Computed values

compound, case, theory, Zn–P distance to the 4 nearest P neighbors [angstrom], stretching force constant between zinc and each of its 4 nearest phosphorus atoms [eV/Å²]
zinc-blende aluminium phosphide, "Zn_{Al}, defect charge of -1", GGA-PBEsol, 2.36, 4.6